{"compound": "weberite-type Ag2AlF7Zn", "system": "Cd_Ag defect (8-fold site), 1 out of 8", "method": "HSE06", "remark": "doubtful: it includes the strain energy of another functional's geometry", "substitution energy E_sub [eV]": 0.13}
{"compound": "InGa4P3As2", "space_group": "I-4m2", "system": "Ge substituting for As, 1 in 6", "method": "r2SCAN", "substitution energy E_sub [eV]": 1.39}
{"compound": "triclinic ordered MoS0.5Se0.75Te0.75", "space_group": "P1, triclinic", "system": "Sb_Te defect (site 2 of 3), 1 out of 6", "method": "rVV10", "remark": "doubtful: it relaxed to a cell whose proportions differ from the given one's by over 8%", "substitution energy E_sub [eV]": 1.00}
{"compound": "tetragonal Au2Si2Y", "space_group": "I4/mmm, tetragonal", "system": "Sn_Si defect, 1 out of 10", "method": "HSE06", "remark": "doubtful: it includes the strain energy of another functional's geometry", "substitution energy E_sub [eV]": 0.59}
{"compound": "W3MoS5Te3", "space_group": "Pm", "system": "As substituting for S (site 4 of 5), 1 in 10", "method": "LDA", "remark": "doubtful: it includes the strain energy of another functional's geometry", "substitution energy E_sub [eV]": 1.95}
{"compound": "orthorhombic Pd2Ta", "space_group": "Immm, orthorhombic", "system": "Cd_Ta defect, 1 out of 9", "method": "r2SCAN+SOC", "remark": "doubtful: it includes the strain energy of another functional's geometry", "substitution energy E_sub [eV]": 0.91}
{"compound": "Rb2Ag2SeTe", "space_group": "P-6m2", "system": "Cu substituting for Ag (next to 3 Te), 1 in 8", "method": "AM05", "remark": "doubtful: it includes the strain energy of another functional's geometry", "substitution energy E_sub [eV]": 0.28}
{"compound": "L12 Fe3Ga", "system": "Li_Fe defect, 1 out of 24", "method": "r2SCAN", "remark": "doubtful: it includes the strain energy of another functional's geometry", "substitution energy E_sub [eV]": 0.59}